Computed values

Calculations on Ir-on-Ir(211) thermal ALD with an Ir(EtCp)(1,5-cyclooctadiene) half-cycle followed by the CH3OH half-cycle (doses: 10 Pa for 2 s then 100 Pa for 10 s, with 5 s purges, cod: 1,5-cyclooctadiene) with a mean-field microkinetic model on RPBE//rev-vdW-DF2 (worse than guessing on published processes) (remark: this model missed its lab check; every site acts as a step edge in the model; the precursor already loosens a ligand as it lands; the model has no sink for the precursor's carbon, so any that stays limits growth; no growth of Ir, with solid C favoured; that may be false, as this functional puts deposition too far uphill; not yet steady) yield a net Ir growth per cycle at 200 °C of 0.00 atoms/nm².